| Crystal | Case | Functional | Remark | Result |
|---|---|---|---|---|
| amorphous oxide of In and Zn in the atomic ratio 2:1 | O atom (bonded to 4 In at 2.02 to 2.25 Å), sample 8, generated by quenching, no defect introduced | HSE06 on r2SCAN geometries | such values missed their lab check; a learned potential made the glass | oxygen-17 quadrupolar coupling C_Q -1.27 MHz |
| amorphous phase of In-Ga-Zn-O with 1:2:1 cation stoichiometry | O atom (bonded to 3 In and 1 Zn; 3.42 Å from the defect) at an O vacancy (charge 0; the missing O was bonded to 1 In and 2 Zn; nearest metals Zn at 1.6 Å, In at 1.6 Å, Zn at 1.9 Å, Ga at 3.4 Å and Ga at 3.6 Å) | HSE06 on r2SCAN geometries | such values missed their lab check; a learned potential made the glass | oxygen-17 quadrupolar coupling C_Q -1.07 MHz |
| amorphous oxide of In and Ga in the atomic ratio 1:5 | O atom (bonded to 1 In and 2 Ga at 1.85 to 2.07 Å), sample 6, generated by quenching, no defect introduced | HSE06 on r2SCAN geometries | such values missed their lab check; a learned potential made the glass | oxygen-17 quadrupolar coupling C_Q 6.09 MHz |
| amorphous phase of In-Ga-Zn-O with 2:1:3 cation stoichiometry | O atom (bonded to 2 In and 2 Zn; 2.98 Å from the defect) at an O vacancy holding one H (charge +1; as H on metal; the missing O was bonded to 4 In; nearest metals In at 2.1 Å, In at 2.2 Å, In at 2.4 Å, In at 2.7 Å and Zn at 3.0 Å) | LAK on r2SCAN geometries | such values missed their lab check; a learned potential made the glass | oxygen-17 quadrupolar coupling C_Q 2.70 MHz |
| amorphous phase of In-Ga-Zn-O with 2:3:1 cation stoichiometry | O atom (bonded to 1 In, 1 Ga and 1 Zn; 2.85 Å from the defect) at an O vacancy (charge 0; the missing O was bonded to 2 Ga and 1 Zn; nearest metals Ga at 1.5 Å, Zn at 1.8 Å, In at 2.5 Å, Ga at 3.0 Å and Zn at 3.2 Å) | r2SCAN | such values missed their lab check; a learned potential made the glass | oxygen-17 quadrupolar coupling C_Q 5.82 MHz; electric-field-gradient (EFG) asymmetry η 0.42 |
| amorphous oxide of In and Zn in the atomic ratio 1:1 | O atom (bonded to 1 In and 2 Zn at 1.91 to 2.11 Å), sample 5, generated by quenching, no defect introduced | r2SCAN | such values missed their lab check; a learned potential made the glass | oxygen-17 quadrupolar coupling C_Q 4.41 MHz; electric-field-gradient (EFG) asymmetry η 0.39 |
| amorphous phase of In-Ga-Zn-O with 3:1:1 cation stoichiometry | O atom (bonded to 1 In, 1 Ga and 1 Zn; 2.90 Å from the defect) at an O vacancy holding one H (charge +1; as H on metal; the missing O was bonded to 4 In; nearest metals In at 2.1 Å, In at 2.2 Å, In at 2.6 Å, In at 2.6 Å and In at 3.7 Å) | LAK on r2SCAN geometries | such values missed their lab check; a learned potential made the glass | oxygen-17 quadrupolar coupling C_Q 4.18 MHz |
| amorphous oxide of In and Ga in the atomic ratio 1:2 | O atom (bonded to 2 In and 2 Ga; 3.41 Å from the defect) at interstitial H (charge +1; as a hydroxyl; nearest metals Ga at 2.5 Å, In at 2.6 Å, Ga at 2.6 Å, In at 2.7 Å and In at 2.9 Å) | HSE06 on r2SCAN geometries | such values missed their lab check; a learned potential made the glass | oxygen-17 quadrupolar coupling C_Q 1.28 MHz |
| amorphous Ga-Zn oxide (Ga:Zn = 1:1) | O atom (bonded to 2 Ga and 2 Zn; 2.70 Å from the defect) at an O vacancy holding one H (charge -1; as H on metal; the missing O was bonded to 2 Ga and 1 Zn; nearest metals Ga at 1.2 Å, Ga at 1.8 Å, Zn at 2.1 Å, Ga at 3.4 Å and Ga at 3.7 Å) | r2SCAN | such values missed their lab check; a learned potential made the glass; metals trap two of the electrons | oxygen-17 quadrupolar coupling C_Q 2.92 MHz; electric-field-gradient (EFG) asymmetry η 0.45 |
| amorphous In-Ga oxide (In:Ga = 2:1) | O atom (bonded to 4 In at 2.12 to 2.27 Å), defect-free, quenched sample 8 | HSE06 on r2SCAN geometries | such values missed their lab check; a learned potential made the glass | oxygen-17 quadrupolar coupling C_Q 3.97 MHz |
| amorphous oxide of Ga and Zn in the atomic ratio 2:1 | O atom (bonded to 2 Ga and 1 Zn at 1.87 to 2.00 Å), sample 8, generated by quenching, no defect introduced | HSE06 on r2SCAN geometries | such values missed their lab check; a learned potential made the glass | oxygen-17 quadrupolar coupling C_Q 2.91 MHz |
| amorphous-phase InGaZnO4 | O atom (bonded to 1 In, 2 Ga and 1 Zn; to 2 Ga and 1 Zn without the defect; 2.47 Å from the defect) at an O vacancy with one H 2.2 Å away (charge -1; as H on metal; the missing O was bonded to 1 Ga and 2 Zn; the metals nearest to the vacant site are Zn at 1.6 Å, Ga at 1.7 Å, Zn at 1.7 Å, Zn at 2.7 Å and Zn at 3.3 Å) | HSE06 on r2SCAN geometries | such values missed their lab check; a learned potential made the glass; it may ionize in a larger cell; metals trap two of the electrons, and in HSE06 such forms are almost never as stable as charge +1 | oxygen-17 quadrupolar coupling C_Q 4.49 MHz |
| amorphous oxide of Ga and Zn in the atomic ratio 5:1 | O atom (bonded to 2 Ga and 1 Zn at 1.84 to 1.97 Å), sample 5, generated by quenching, no defect introduced | r2SCAN | such values missed their lab check; a learned potential made the glass | oxygen-17 quadrupolar coupling C_Q 5.55 MHz; electric-field-gradient (EFG) asymmetry η 0.61 |
| amorphous phase of In-Ga-Zn-O with 1:4:1 cation stoichiometry | O atom (bonded to 1 In and 3 Ga; 2.76 Å from the defect) at an O vacancy holding one H (charge +1; as H on metal; the missing O was bonded to 3 Ga and 1 Zn; nearest metals Ga at 1.8 Å, Ga at 2.0 Å, Ga at 2.4 Å, Zn at 2.6 Å and Ga at 3.6 Å) | LAK on r2SCAN geometries | such values missed their lab check; a learned potential made the glass | oxygen-17 quadrupolar coupling C_Q 3.38 MHz |
| amorphous Ga2O3 | O atom (bonded to 4 Ga; 2.93 Å from the defect) at interstitial H (charge +1; as a hydroxyl; nearest metals Ga at 2.5 Å, Ga at 2.5 Å, Ga at 2.6 Å, Ga at 2.8 Å and Ga at 2.8 Å) | HSE06 on r2SCAN geometries | such values missed their lab check; a learned potential made the glass | oxygen-17 quadrupolar coupling C_Q -1.97 MHz |
| amorphous-phase In2O3 | O atom (bonded to 4 In; 3.62 Å from the defect) at interstitial H (charge +1; as a hydroxyl; nearest metals In at 2.4 Å, In at 2.6 Å, In at 2.7 Å, In at 2.9 Å and In at 3.0 Å) | r2SCAN | such values missed their lab check; a learned potential made the glass | oxygen-17 quadrupolar coupling C_Q 2.66 MHz; electric-field-gradient (EFG) asymmetry η 0.13 |